{"formula": "gas-phase dissociation Ti(NCO)(NMe2)3⁺ → Ti(NMe2)3 + NCO⁺", "xc": "ωB97M-V//ωB97X-D3(BJ)", "remark": "not checked against measurements", "energy of dissociation at 0 K [eV]": 9.10}
{"formula": "gas-phase dissociation Zr(NCO)(NMe2)3⁺ → Zr(NCO)(NMe2)2 + NMe2⁺ (rearranged)", "xc": "ωB97M-V//ωB97X-D3(BJ)", "remark": "not checked against measurements", "energy of dissociation at 0 K [eV]": 2.26}
{"formula": "gas-phase dissociation YCl2(NHtBu)⁻ → YCl2 + NHtBu⁻", "xc": "ωB97M-V//ωB97X-D3(BJ)", "remark": "not checked against measurements", "energy of dissociation at 0 K [eV]": 4.33}
{"formula": "gas-phase dissociation VH(OEt)3⁻ → VH(OEt)2⁻ + OEt", "xc": "ωB97M-V//ωB97X-D3(BJ)", "remark": "not checked against measurements; a structure keeps a stray imaginary mode", "energy of dissociation at 0 K [eV]": 4.03}
{"formula": "gas-phase dissociation In(NMe2)2⁺ → In(NMe2) + NMe2⁺ (rearranged)", "xc": "ωB97M-V//ωB97X-D3(BJ)", "remark": "not checked against measurements; a ground state's spin is unsure", "energy of dissociation at 0 K [eV]": -0.03}
{"formula": "gas-phase dissociation TeMe(NiPr2)⁻ (in loosely held pieces) → TeMe⁻ + NiPr2", "xc": "ωB97M-V//ωB97X-D3(BJ)", "remark": "not checked against measurements", "energy of dissociation at 0 K [eV]": 0.43}
{"formula": "gas-phase dissociation Ni(Me-amd)2⁻ → Ni(Me-amd)⁻ (rearranged) + Me-amd", "case": "Me-amd: N,N'-dimethylacetamidinato", "xc": "ωB97M-V//ωB97X-D3(BJ)", "remark": "not checked against measurements; spin-contaminated; lacks the spin-orbit correction", "energy of dissociation at 0 K [eV]": 3.42}
{"formula": "gas-phase dissociation ZrPh(OMe)3⁺ (rearranged) → Zr(OMe)3⁺ + Ph", "xc": "ωB97M-V//ωB97X-D3(BJ)", "remark": "not checked against measurements", "energy of dissociation at 0 K [eV]": 1.77}